compound & symmetry & method & result \\
\hline
Sn2RhLa2 & C2/m & DFT-r2SCAN & imaginary part of the interband dielectric function at 3 eV 12; imaginary part of the interband dielectric function at 5 eV 8.2 \\
Rh2PdCdO6 & Cmmm & DFT-r2SCAN & imaginary part of the interband dielectric function at 3 eV 8.0; imaginary part of the interband dielectric function at 5 eV 7.0 \\
Cd2OSe & Cmc21 & DFT-r2SCAN & imaginary part of the interband dielectric function at 0.5 eV 1.3; imaginary part of the interband dielectric function at 0.75 eV 1.1; imaginary part of the interband dielectric function at 1 eV 1.5; imaginary part of the interband dielectric function at 1.25 eV 1.7; imaginary part of the interband dielectric function at 1.5 eV 1.8; imaginary part of the interband dielectric function at 2 eV 1.9 \\
Au2Pt7Ba3 & R-3m & DFT-r2SCAN & imaginary part of the interband dielectric function at 3 eV 12; imaginary part of the interband dielectric function at 5 eV 6.4 \\